InGa5S8 (P2/m)
functional: rev-vdW-DF2
mean distance from In to its 3 nearest neighbours: 2.632 Å
mean distance from Ga to its 3 nearest neighbours: 2.403 Å

GaIn$_{2}$S$_{4}$ (P2$_{1}$/m)
functional: rev-vdW-DF2
mean distance from In to its 3 nearest neighbours: 2.614 Å
mean distance from Ga to its 3 nearest neighbours: 2.372 Å

ordered Al$_{0.5}$In$_{0.5}$B$_{4}$P$_{3}$Sb$_{2}$ (Pm)
functional: r2SCAN+rVV10
mean distance from In to its 3 nearest neighbours: 2.418 Å
mean distance from Al to its 3 nearest neighbours: 2.250 Å